Simulation summary

compound; symmetry; functional; result
GaSSbZn; Cm, monoclinic; DFT (r2SCAN); volume 24.4 Å³ per atom
AgNi5Sn2; Amm2, orthorhombic; DFT-PBEsol; elastic Debye temperature 339.2 K